Calculated properties

PET-OMat-S (machine-learned potential) predicts that Cu_Mg (site 1 of 2) in magnesium zinc oxide MgZn2O3 in P3m1 (1-in-6 replacement) has a substitution energy E_sub of 4.92 eV.